{"formula": "gaseous Hf(NMe2)3(OAc)⁻", "case": "doublet, anion of: (acetato)tris(dimethylamido)hafnium", "xc": "ωB97X-D3(BJ)", "remark": "the ion is at best metastable", "Hirshfeld charge of the hafnium atom [e]": 0.74, "sum of Hirshfeld atomic charges within each NMe2 ligand [e]": -0.32, "Hirshfeld charge on the acetate ligand [e]": -0.79, "net Hirshfeld spin population at the Hf site": 0.05, "Hirshfeld spin population summed over the atoms of each NMe2 ligand": 0.01, "Hirshfeld spin population on the acetato ligand": 0.93}